Computed values

At the r2SCAN level, V2Fe5 (space group #191) shows a largest atom-resolved magnetic moment of 2.72 Bohr magnetons, a magnetic polarization J of 1.02 T and an absolute value of the spin polarization at E_F of 42 %.